Computed values

Crystal, Case, Functional, Remark, ¹⁷O quadrupole coupling C_Q (eQV_zz/h) [MHz]
amorphous gallium zinc oxide with an atomic Ga:Zn ratio of 1:1, "O atom (bonded to 1 Ga and 2 Zn; 3.46 Å from the defect) at interstitial H (charge -1; as H on metal; nearest metals Ga at 1.5 Å, Zn at 2.8 Å, Zn at 2.9 Å, Ga at 3.1 Å and Ga at 3.2 Å)", LAK on r²SCAN geometries, such values missed their lab check; a learned potential made the glass; usually not the lowest form at this charge, 5.18
amorphous 1:3:6 indium-gallium-zinc oxide, "O atom (bonded to 2 Ga and 2 Zn; 2.69 Å from the defect) at an O vacancy holding one H (charge -1; as H on metal; the missing O was bonded to 1 In, 1 Ga and 2 Zn; nearest metals Zn at 1.5 Å, Ga at 1.7 Å, Zn at 2.0 Å, In at 2.6 Å and Ga at 3.5 Å)", HSE06 on r²SCAN geometries, "such values missed their lab check; a learned potential made the glass; metals trap two of the electrons, and in HSE06 such forms are almost never as stable as charge +1; the sign means little, as η is near 1", 2.65